DFT results

the reaction Ir(hfac)(CO)2* → Ir(CO)2* + hfac* on Ir(111) precovered with 7.4 Si per nm², 1.61 nm² cell, hfac: hexafluoroacetylacetonate / harmonic transition-state theory on optB88-vdW//rev-vdW-DF2 (remark: the same calculation in rev-vdW-DF2 missed its lab check on clean surfaces' barriers; the surface itself rearranges; only an estimate, as no saddle converged; may be too fast, as any rise to the separated fragments isn't counted) / log10 k_f(200 °C) in s⁻¹: -3.8 / log10 k_f(300 °C) in s⁻¹: -0.9 / log10 k_f(400 °C) in s⁻¹: 1.2
N2H4* → NH2NH* + H* on Rh(211) precovered with 2.8 CH2CHCH2/nm², lateral cell area: 1.07 nm² / harmonic transition-state theory on optB88-vdW//rev-vdW-DF2 (remark: the same calculation in rev-vdW-DF2 missed its lab check on clean surfaces' barriers) / log10 k_f(200 °C) in s⁻¹: 7.1 / log10 k_f(300 °C) in s⁻¹: 8.1 / log10 k_f(400 °C) in s⁻¹: 8.9
the reaction Al(CH3CH(CH2)CH3)* + H* → Al* + CH3CH(CH3)CH3* on Al/Cu-terminated η2-CuAl(001) (axes b < c < a) / harmonic transition-state theory on r2SCAN+rVV10//rev-vdW-DF2 (remark: the same calculation in rev-vdW-DF2 missed its lab check on barriers; a lower minimum lies just before the saddle) / common logarithm of the rate constant of the forward reaction in s⁻¹ per site, at 200 °C and unit coverages: 0.2 / common logarithm of the rate constant of the forward reaction in s⁻¹ per site, at 300 °C and unit coverages: 2.4 / common logarithm of the rate constant of the forward reaction in s⁻¹ per site, at 400 °C and unit coverages: 3.9
Mo(PF3)6(a) → Mo(PF3)5(a) + PF3(a) on oxygen-precovered molybdenum (110) at 6.8 O nm⁻², cell cross-section 1.75 nm^2 / harmonic transition-state theory on r2SCAN+rVV10//rev-vdW-DF2 (remark: the same calculation in rev-vdW-DF2 missed its lab check on clean surfaces' barriers) / log10 k_f(200 °C) in s⁻¹: -2.5 / log10 k_f(300 °C) in s⁻¹: 0.4 / log10 k_f(400 °C) in s⁻¹: 2.4 / log10 of the reactive sticking coefficient at 300 °C, neglecting site blocking by the layer: -10.4
splitting of CH2C(N)NC* into CH2CN* + CN* on the mixed aluminum/ruthenium-terminated RuAl(110) surface / harmonic transition-state theory on RPBE//rev-vdW-DF2 / log10 k_f(200 °C) in s⁻¹: 5.7 / log10 k_f(300 °C) in s⁻¹: 7.3 / log10 k_f(400 °C) in s⁻¹: 8.4 / log10 of the site-normalized backward rate constant in s⁻¹ at unit coverages, 300 °C: 6.1
dissociation step CF(a) → C(a) + F(a) on Ru(0001) with a pre-existing adlayer of 3.9 O atoms per nm², cell cross-section 1.02 nm^2 / harmonic transition-state theory on RPBE//rev-vdW-DF2 / log10 k_f(200 °C) in s⁻¹: 0.3 / log10 k_f(300 °C) in s⁻¹: 2.5 / log10 k_f(400 °C) in s⁻¹: 4.1 / log10 of the site-normalized backward rate constant in s⁻¹ at unit coverages, 300 °C: 2.2
reaction ZrCp2Cl2* + SiH3* → ZrCp2Cl* + SiH3Cl* on Si-terminated ZrSi2(021) (axes c < a < b) / harmonic transition-state theory on rev-vdW-DF2 (remark: this method missed its lab check on barriers; the barrier may be far too high, as the path may not begin at the reactant's lowest pose) / common logarithm of the rate constant of the forward reaction in s⁻¹ per site, at 200 °C and unit coverages: -4.0 / common logarithm of the rate constant of the forward reaction in s⁻¹ per site, at 300 °C and unit coverages: -1.2 / common logarithm of the rate constant of the forward reaction in s⁻¹ per site, at 400 °C and unit coverages: 0.9 / log10 of the site-normalized backward rate constant in s⁻¹ at unit coverages, 300 °C: 8.5
SiHCl3* ⟶ SiCl3* + H* on a 15.8 nm⁻² Si-precovered, Si-terminated PtSi(011) surface (b < a < c), cell cross-section 1.58 nm^2 / harmonic transition-state theory on r2SCAN+rVV10//rev-vdW-DF2 (remark: the same calculation in rev-vdW-DF2 missed its lab check on clean surfaces' barriers; the saddle has no imaginary mode on a rigid slab; the search may have missed a lower arrangement of the layer; may be too fast, as any rise to the separated fragments isn't counted) / log10 k_f(200 °C) in s⁻¹: 5.1 / log10 k_f(300 °C) in s⁻¹: 6.3 / log10 k_f(400 °C) in s⁻¹: 7.0 / log10 of the probability of reaction per surface impingement from the gas at 300 °C: -6.2